DFT (r2SCAN) predicts that Ni at an interstitial site (Ni_i) in ordered PbZr0.5Ti0.5O3 (R3m) (remark: a lower state may be missing) has a local moment on the Ni atom (charge +1, in its PAW sphere) of 0.89 μB.
DFT (r2SCAN) predicts that Ni at an interstitial site (Ni_i) in MgO (magnesium monoxide) (Fm-3m) (remark: a lower state may be missing) has a local moment on the Ni atom (charge +1, in its PAW sphere) of 0.84 μB.
DFT (r2SCAN) gives Ni at the Ga position (Ni_Ga) in ordered Ga0.125Al0.875N (Cm) (an ordered alloy) a local moment on the Ni atom (charge +1, in its PAW sphere) of 1.32 μB, a local moment on the Ni atom (charge 0, in its PAW sphere) of 1.78 μB, a local moment on the Ni atom (charge -1, in its PAW sphere) of 1.56 μB and a local moment on the Ni atom (charge -2, in its PAW sphere) of 0.95 μB.
DFT (r2SCAN) gives Ni at the Al position (Ni_Al) in ordered Sc0.125Al0.875N (Cm) (an ordered alloy, on the 2a site with 4 N neighbours at a mean 1.91 Å) a local moment on the Ni atom (charge -2, in its PAW sphere) of 0.98 μB.